- reactant-side complex along the gas-phase reaction path from Si(OCH3)3(CH2CH2CH3) + SiH3NHSiH3 to Si(OCH3)2(N(SiH3)2)(CH2CH2CH3) + CH3OH, singlet; second reactant: a molecular model of an imide bridge; surface modeled: silicon nitride: PBE0-D3(BJ)//ωB97X-D3(BJ) (remark: not checked against measurements) enthalpy minus the summed enthalpies of the isolated reactants, all at 298 K -31.3 kJ mol⁻¹
- CsCl-type MgTl, geometry optimized at the r²SCAN level: LAK + Boltzmann transport with a constant mean free path (remark: the same calculation in r2SCAN missed its lab check) apparent carrier conc. n_Hall at 295 K (from magnitude of avg. R_H) 8.19 ×10²² cm⁻³, μ_H(295 K) per nm of mean free path 0.854 cm2/V·s
- TiO2 (anatase, 8 f.u.) with 2 of the Ti sites occupied by B and 1 of the O sites vacant, lowest-energy configuration in the search, zero-stress geometry, symmetry P1, a ≤ b along the parent anatase axes, single-domain crystal at constant strain, 0 K: DFT-LDA (remark: the same calculation in r2SCAN+rVV10 missed its lab check; the anatase cell is probably only metastable) relative permittivity ε_r in the a direction from the D–E chord between ±1 MV/cm 33.2, a-axis polarisation induced by a field of 1 MV/cm in the less polarisable sense 2.82 μC/cm², energy-storage density W at E = 1 MV/cm (E ∥ a, stiffer sense) 1.40 J/cm³, change in a-axis polarization from 0 to 1 MV/cm for the field polarity with the larger response 2.88 μC/cm², energy storage density at 1 MV/cm along the a axis, in the softer sense 1.43 J/cm³
- [Ca(H2PO4)(H2O)7]⁺(aq), dodecahedral, singlet, ligand bound by 1 phosphoryl O, protonated at phosphoryl O ×2; ligand, in any protonation state: phosphate: ωB97M-V/SMD//B3LYP-D4 with 12 explicit outer waters total IAO charge of the explicit outer hydration shell 0.32 e
- Ge–S oxidation by H2O2(aq) in GeS2 modeled as the GeH2(OH)-SGeH3 cluster, 3 additional explicit water molecules, 1 M etchant, stepwise oxidation: ωB97M-V/SMD//B3LYP-D4 (remark: this method missed its lab check; no saddle was found, so a constrained structure stands in for it) relative Gibbs energy of the third transition state (Ge-O bond formation, 25 °C, separated reactants = 0) -92.9 kJ mol⁻¹
- bixbyite In2O3 in #206, iron in an interstitial position, charge state +3, 5 unpaired electrons, free-carrier scattering neglected: PBEsol (partly with r2SCAN force constants) + T-matrix and Boltzmann transport (remark: the same calculation in r2SCAN missed its lab check on dopants that give free carriers; the defect's scattering is probably a little low; leaves out scattering by the defect's spin or reorientation; rough, as it's largely extrapolated to long waves; rough, as an atom is too loosely held to be harmonic) lattice thermal conductivity at room temperature for a defect concentration of 1 × 10²¹ cm⁻³ 2.19 W/(m K)
- bare W(110), S atom (bonded to 2 C, and to W of the surface) of intact adsorbed thiophene, coverage 0.88 per nm²: PBEsol ΔSCF on r2SCAN+rVV10 geometries (remark: its lab check passed, but had no case like this; at best metastable, as a reacted form is lower) E_B(S 2p3/2) (E_F = 0, calibrated to one experimental line) 163.34 eV
- CaF2-type NiSi2, platinum dopant on a nickel site: r²SCAN (remark: not checked against measurements) defect relaxation volume 9.6 Å3, slope of the defect formation energy versus biaxial strain in the (001) plane (tensile positive) -60 meV/%, strain derivative of the defect formation energy under uniaxial tension along [100] -18 meV/%
- 4H-CSi, oxygen dopant on a carbon site next to a boron dopant on a silicon site, lowest-energy configuration for each charge state: DD-r2SCAN (remark: not checked against measurements) trap level E_t − E_v (+1/0) 2.93 eV, pressure coefficient of the (+1/0) charge transition level with respect to the valence band edge 6 meV/GPa, pressure coefficient of the (+1/0) transition level relative to the conduction band, as depth below the CBM -3 meV/GPa
- (101)-oriented alpha-cristobalite SiO2 with 4.9 Q3 Si-OH surface sites per nm², band of the twist of CH2 bonded to C and Si (mixed with the rock of CH3 bonded to C; the lower in wavenumber of 2 such; one mode per cell) at the reacting site after the step O-H* + Si(nPr)Cl3 → O-Si(nPr)Cl2* + HCl, 1.6 nm² per periodic cell: rev-vdW-DF2 (remark: such values missed their lab check in r2SCAN+rVV10; the product may have lower forms) wave number (harmonic) 990 cm^-1
- InGaZnO4 in P2/m, Fe on Ga's site, Ga and Zn ordered in rows, charge 0, spin 5/2, about Cs symmetry, nucleus: Ga with 5 O at 1.87 to 2.17 Å, 3.31 Å from the atom with the most spin, mean of 2 alike: PBEsol on HSE06 geometries (remark: the isotropic part lacks core polarization) ⁶⁹Ga isotropic hyperfine coupling 11.9 MHz, ⁶⁹Ga anisotropic hyperfine parameter b (A∥ = a + 2b) 0.91 MHz
- tetragonal (P42/nmc) Hf0.5Zr0.5O2 with Ga on 6.25% of the cation sites and compensating vacancies on 1.56% of the O sites, clamped to the polar phase's (111) plane at 0% biaxial strain, in its own lowest orientation, one quasi-random Hf15Zr15Ga2O63 cell: r2SCAN+rVV10 (remark: the tetragonal cell is distorted, and is tetragonal only on average) Z*(Ga), mean 3.29 e, Z*(Hf), mean 5.22 e, Z*(Zr), mean 5.35 e, Z*(O), mean -2.62 e